Q: What does Boltzmann equation in r2SCAN give for BeGeSbP (Cc)?
A: The share of the lattice thermal conductivity that is tunnelling between modes at 300 K by the Boltzmann equation in r2SCAN is 0.00 %, the ratio of the lattice thermal conductivity in r2SCAN at 300 K in the best direction to that in the worst is 1.11, the lattice thermal conductivity in r2SCAN at 300 K in the worst direction is 30.44 W/(m K), the mean width of the phonons, as a share of their frequency, in r2SCAN at 300 K is 0.4 % and the mean lattice thermal conductivity at 300 K by the Boltzmann equation in r2SCAN is 31.69 W/(m K).